## mercury oxide (HgO) [No. 154], Pb-on-Hg substitution (Pb(Hg)), 1 in 12
rVV10 results
substitution energy E_sub: -1.41 eV

## nickel germanide (NiGe) [No. 191], (101̄0) facet, 5.7 Å film
DFT-PBEsol results
surface energy per unit area: 1.60 J/m^2

## Ti2TaMn [P4/mmm], Zr substituting for Ti, 1 in 16
DFT-r2SCAN results
average DOS within approximately ±0.4 eV of the Fermi level: 0.958 states/eV per atom

## Pt₃FeV₂, (010)-cut slab, about 11 Å thick ({110} on the underlying tetragonal axes)
rMS-RPBEl results
remark: not the ground state; doubtful
magnetic moment: 0.05 μ_B/atom

## cubic titanium trialuminide, Cr-on-Ti substitution (Cr(Ti)), 1 in 8
r2SCAN+rVV10 results
average DOS within approximately ±0.4 eV of the Fermi level: 0.478 states/eV per atom
DOS spin polarization near EF: 3.30 %
net magnetic moment of the simulation cell (spin only): 4.172 Bohr magnetons
maximum atom-resolved spin moment: 3.211 Bohr magnetons

## Ga₂SeS [No. 8], neutral vacant Ga site (Va(Ga)) (site 6 of 6), 36-atom cell
r2SCAN+D3(BJ) results
calculated maximum gap around the Fermi energy: 1.690 eV
calculated E_gap (HOMO-LUMO): 0.000 eV

## pyrochlore-type lanthanum zirconate, Br-on-O substitution (Br(O)) (next to 4 La), 1 in 28
r2SCAN+rVV10 results
net magnetic moment of the simulation cell (spin only): 1 Bohr magnetons
maximum atom-resolved spin moment: 0.097 Bohr magnetons

## (010) Cu₃NiPt surface [No. 44], 5.3 Å film
DFT-PBEsol results
work function φ: 5.01 eV

## juangodoyite CuNa₂C₂O₆
r2SCAN+rVV10 results
maximum atom-resolved spin moment: 0.668 Bohr magnetons

## RhV₈ [No. 139], Ti-on-vanadium substitution (Ti(V)) (next to 8 V), 1 in 24
DFT-HSE06 results
substitution energy E_sub: 0.44 eV

## CuPt₃ [No. 12]
DFT-r2SCAN results
average DOS within approximately ±0.4 eV of the Fermi level: 1.023 states/eV per atom

## VMoO5 [Cm], (010) surface, 5.6 Å film
DFT-r2SCAN results
⟨dNN⟩: 1.735 angstrom
slab thickness between the outermost nuclei: 5.365 angstrom
minimum interatomic distance: 1.683 angstrom

## cinnabar (mercuric sulfide) [No. 154], As-on-Hg substitution (As(Hg)), 8.33% As
DFT-HSE06 results
calculated maximum gap around the Fermi energy: 1.555 eV
calculated E_gap (HOMO-LUMO): 0.000 eV
expt.: undoped HgS (α, P3121): band gap 2.03 eV (direct)

## (010) Li₃SbNi₂O₆ surface [No. 12], 4.5 Å film
r2SCAN+rVV10 results
calculated band gap: 1.13 eV

## Cs2NaNbOF5 [I4mm], neutral Na interstitial, 30-atom cell, from the pure elements
OFR2 results
remark: doubtful: it includes the strain energy of another functional's geometry
E_form: 1.74 eV

## ZnLaSi [No. 119]
MACE-MPA-0 (machine-learned potential) results
atomic volume: 22.4 Å³/atom

## Ba₅P₄ [No. 64], Cs-on-Ba substitution (Cs(Ba)) (14-fold site), 1 in 20
r2SCAN+D4 results
substitution energy E_sub: 1.85 eV

## PdRuSc₂ [No. 123]
GAM results
average DOS within approximately ±0.4 eV of the Fermi level: 0.416 states/eV per atom

## Zn₄AuIr₂ [No. 65], Cd-on-Zn substitution (Cd(Zn)) (11-fold site), 1 in 16
vdW-DF-C09 results
remark: doubtful: it includes the strain energy of another functional's geometry
substitution energy E_sub: 0.58 eV

## (112̄0) Ga₂InB₂P₅ surface [No. 160], 3.6 Å film
DFT (LDA) results
calculated band gap: 1.55 eV

## In₃NPSb [No. 8], neutral vacant In site (Va(In)) (site 6 of 6), 36-atom cell
DFT-PBEsol results
average DOS within approximately ±0.4 eV of the Fermi level: 0.240 states/eV per atom

## Sn₄AuNi₂ [No. 166], Pd-on-Sn substitution (Pd(Sn)) (10-fold site), 1 in 16
DFT-r2SCAN results
cell parameter a: 4.196 angstrom
lattice constant c: 26.74 angstrom
doped-site bond distance d_avg, averaged over the 10 nearest neighbours: 2.840 angstrom
atomic volume change ΔΩ/Ω0: -1.403 %

## B1 zirconium monocarbide, Ga-on-Zr substitution (Ga(Zr)), 1 in 16
DFT-PBEsol results
average DOS within approximately ±0.4 eV of the Fermi level: 0.235 states/eV per atom

## Sc₄BBi₂ [No. 139], Sn-on-Bi substitution (Sn(Bi)), 1 in 10
N12 results
remark: doubtful: it includes the strain energy of another functional's geometry
substitution energy E_sub: -0.13 eV